Calculated properties

DFT-r2SCAN gives hexagonal NbAu₂(11-20) in P6/mmm (11.6 Å film) a vacuum work function of 5.1 eV. DFT (LDA) gives the (10-10) surface of SrRh2 in P63/mmc (14.0 Å film) a vacuum work function of 2.0 eV. DFT-PBEsol predicts that tetragonal MnFe₃(100) in I4/mmm (3.4 Å film) has a vacuum work function of 4.6 eV. DFT-HSE06 gives the (10-10) surface of RuAl6Si2 in P-62m (17.5 Å film) a vacuum work function of 3.9 eV. DFT-r2SCAN gives tetragonal HfTaGe(001) in I4/mmm (14.6 Å film) a vacuum work function of 3.2 eV. BEEF-vdW gives orthorhombic Au₅Ag₆Zn(001) in Immm (6.0 Å film) a vacuum work function of 4.8 eV. HSE12 gives orthorhombic TiCo₆Al₅(010) in Cmmm (6.0 Å film) a vacuum work function of 4.6 eV. DFT-PBEsol predicts that a (10-10)-cut slab of VIrGa (about 12 Å thick (on the ordered crystal's own axes), with Al for the outermost Ga) has a vacuum work function of 4.7 eV. DFT-PBEsol gives hexagonal ScAuSn(10-10) in P6₃mc (15.7 Å film) a vacuum work function of 4.7 eV. DFT-HSE06 gives the (110) surface of WRu2Si in P4/mmm (8.1 Å film) a vacuum work function of 4.7 eV. DFT-PBEsol predicts that the (100) surface of Au3SnSb2 in I4/mmm (8.0 Å film) has a vacuum work function of 4.6 eV. DFT-HSE06 predicts that tetragonal BaPdZnSb₂(110) in P4/nmm (7.1 Å film) has a vacuum work function of 3.9 eV.